Q: What does r2SCAN give for scandium and phosphorus co-doped Hf$_{0.5}$Zr$_{0.5}$O$_{2}$, monoclinic P21/c polymorph, 3.12% and 3.12% of cation sites respectively (stress-free, Hf$_{15}$Zr$_{15}$ScPO$_{64}$ SQS supercell, one configuration) (remark: not checked against measurements)?
A: The total energy relative to the ferroelectric orthorhombic phase (Pca21) is -45.5 meV per formula unit.

Task: estimate the rev-vdW-DF2 result for CH$_{2}$NH* dissociating to CH$_{2}$* + NH* on Al/Cu-terminated η2 CuAl(001) in the b < c < a axis convention (remark: this method missed its lab check).
Answer: forward activation barrier from the adsorbed reactant 1.68 eV and transition-state energy relative to the gas-phase reactant -0.50 eV

Task: estimate the HSE06 result for a Ni atom occupying a Ti lattice site in anatase TiO$_{2}$ (charge +2, spin 1, about C2 symmetry, nucleus: Ti with 6 O at 1.81 to 2.16 Å, 2.16 Å from the atom with the most spin, mean of 2 alike) (remark: a lower, rearranged state exists).
Answer: Voronoi atomic spin population ρ -0.016 electrons, s contribution to the site's PAW-sphere spin magnetisation -0.001 electrons, p contribution to the site's PAW-sphere spin magnetisation -0.002 electrons and N$_{d}$↑ − N$_{d}$↓ in the atom's PAW sphere -0.015 electrons

Task: estimate the r2SCAN result for an O atom (bonded to 2 In and 1 Zn; 3.67 Å from the defect) at interstitial H (charge +1; as a hydroxyl; nearest metals Ga at 2.5 Å, In at 2.6 Å, In at 2.6 Å, In at 2.9 Å and In at 3.1 Å) in In-Ga-Zn oxide (amorphous, 5:1:3 metal atomic ratio) (remark: such values missed their lab check; a learned potential made the glass).
Answer: oxygen-17 quadrupolar coupling C_Q 4.35 MHz and asymmetry η$_{Q}$ of the quadrupole coupling tensor 0.78

Task: estimate the LAK on r2SCAN geometries result for an In atom (bonded to 4 O and 1 H; to 5 O without the defect; 1.95 Å from the defect) at an O vacancy holding one H (charge +1; as H on metal; the missing O was bonded to 2 In and 2 Zn; nearest metals Zn at 1.9 Å, In at 2.1 Å, In at 2.2 Å, Zn at 2.7 Å and Zn at 3.4 Å) in amorphous InZnO_x (In/Zn = 1/2) (remark: such values missed their lab check, which had only other elements; a learned potential made the glass; includes a lasting rearrangement of the glass).
Answer: ¹¹⁵In C_Q 248 MHz

Task: estimate the HSE06-D3(BJ)//r2SCAN+rVV10 with a ωB97M-V cluster correction result for the etch step (*N)2(*NH)SiCl + HF(g) + H2O(g) → (*N)2SiClF···*NH2 + H2O(g) (HF adding across the Si-N back bond (to *NH), with H2O as the proton's relay) on β-Si$_{3}$N$_{4}$(0001) with a mixed termination of 6.0 NH$_{2}$ nm⁻² and 6.0 NH nm⁻² (simulation cell of 1.50 nm²) (remark: not checked against measurements; other bonds change too).
Answer: overall reaction energy (isolated reactants to isolated products) -0.98 eV

Q: What does r2SCAN+rVV10 give for Zn/Sb co-substituted anatase TiO$_{2}$ with 1 Zn and 2 Sb on the Ti sublattice per 16 f.u. (space group C2, fully optimized lattice, most stable atomic arrangement found) (remark: not checked against measurements)?
A: The maximum displacement d$_{max}$ of O from its ideal site is 0.16 angstrom.

Q: What does r2SCAN+rVV10//rev-vdW-DF2 give for Ir(C2H4)2Cp adsorbed on Ir(111) precovered with 5.0 O per nm² (in-plane cell area 1.61 nm²) (remark: the same calculation in rev-vdW-DF2 missed its lab check on clean surfaces)?
A: The formation energy (against Ir(C2H4)2Cp(g)) is -1.39 eV and the change in E$_{ads}$ with respect to the pristine surface (positive = less strongly bound) is 0.01 eV.